r2SCAN run on Ba2YNbO6 (barium yttrium niobate) [Fm-3m], (110) slab, 5.9 Å thick layer finished: surface energy γ = 1.35 J/m²
BEEF-vdW run on RuCo2Cu [P4/mmm], neutral antisite Co on the Ru sublattice (Co_{Ru}), 32-atom supercell finished: density of states N(E) averaged over approximately E_F ± 0.4 eV = 1.113 states/eV per atom, degree of spin polarisation around E_F = -40.42 %, net spin magnetic moment per cell = 38.77 μB, largest local magnetic moment (spin contribution) = 1.785 μB